First-principles data

Calculations on Co2 Fe3 Ir3 (R-3m) with r²SCAN yield a magnetic moment per atom of 2.06 μB/atom.
Calculations on Hf1 S2 Se1 (P2₁/m) with r2SCAN+rVV10 yield a magnetic moment per atom of 0.00 μB/atom.
Calculations on Al1 Ga1 O3 (Cc) with r²SCAN yield a magnetic moment per atom of 0.00 μB/atom.
With HSE, we obtain for La1 N2 O4 Sc1 Si2 (C2/c) a magnetic moment per atom of 0.00 μB/atom.
Calculations on C1 N2 Na7 (R-3m) with r²SCAN yield a magnetic moment per atom of 0.00 μB/atom.
Calculations on NaMg6GaO8 (Fm-3m) with r2SCANh yield a magnetic moment per atom of 0.00 μB/atom.
With r2SCAN+rVV10, we obtain for Hg1 In2 Te4 (P-42m) a magnetic moment per atom of 0.00 μB/atom.
With revTPSS, we obtain for As1 Ru3 Sb1 Zr2 (R3m) a magnetic moment per atom of 0.00 μB/atom.